Computed values

(2×1) Ge(100) with H on every dimer atom, one each, after 6.3 nm⁻² of the H is displaced by Br, in-plane supercell area: 1.28 nm2 | r2SCAN+rVV10 | number of broken back bonds per cell: 0
4H-SiC(0001̄) with one H per top C atom, after an uptake of 4.1 HF nm⁻², in-plane supercell area: 0.98 nm2 | r2SCAN+rVV10 (remark: a rebuilt layer, which a real surface needn't reach; on the hexagonally stacked one of this polytype's two terraces) | number of broken back bonds per cell: 4